{"compound": "Nb2InC MAX phase", "space_group": "P63/mmc", "system": "neutral Nb-on-In antisite, 32-atom cell", "method": "PBE", "mean outward relaxation of the nearest neighbours around the defect [angstrom]": -0.010, "largest host-atom relaxation distance [angstrom]": 0.022}
{"compound": "Ti3MoW2Se12", "space_group": "P-62m, no. 189", "method": "PBE+D3(BJ)", "formation energy from the elements [eV/atom]": -0.78}
{"compound": "α-SnO", "system": "Ga_Sn center, doped at 1 in 16, biaxially strained by -0.75% in the (001) plane", "method": "PBE+D3(BJ)", "substitution energy E_sub [eV]": 0.55}
{"compound": "AuO2", "system": "(001)-oriented film, t ≈ 7 Å, outermost Au atoms replaced with Ag", "method": "PBEsol", "work function Φ [eV]": 6.58}
{"compound": "CoCu", "space_group": "R-3m, no. 166", "system": "(11-20) surface plane, d_slab = 7.5 Å", "method": "PBE", "work function Φ [eV]": 4.39}
{"compound": "GaAlSe3", "space_group": "Cc", "system": "(010) surface, 13.7 Å film", "method": "PBE", "valence band maximum below the vacuum level [eV]": 5.99}
{"compound": "NbAs", "space_group": "I41md", "system": "(110) surface, 4.9 Å film", "method": "PBEsol", "work function Φ [eV]": 4.71}
{"compound": "ordered In0.5Ga0.5Se", "space_group": "P6_3mc, no. 186", "system": "two-dimensional structure, 2-layer", "method": "PBE+D3(BJ)", "remark": "doubtful", "valence band maximum below the vacuum level [eV]": 5.38}